Simulation summary

With HSE06 ΔSCF on r²SCAN+rVV10 geometries, we obtain for a surface Zn atom (bonded to 2 F and O, and to S of the adsorbate; 0.2 Å below the adsorbate-free surface's top heavy atom) beside intact adsorbed EtSH on fluorinated wurtzite ZnO(10-10), with 11.9 F per nm² (coverage 0.75 per nm²) (remark: its lab check passed, but had no case like this; the surface is metastable, as it has a lower form; its calibration, in a metal, may not carry over; a bond of the surface opens) a Zn 2p3/2 BE (vs. E_vac of the adsorbate-free surface, one-point calibration to experiment) of 1028.99 eV.